r²SCAN run on θ-CuAl2 symmetric tilt grain boundary (112)[1-10] with substitutional W on Cu sites, 1.21 solute atoms/nm² (remark: may include another fault beside the boundary; a lower structure may exist) finished: d_min(W-Al) = 2.57 angstrom, d_min(W-Cu) = 2.65 angstrom, expansion normal to the boundary relative to the clean boundary = 0.06 angstrom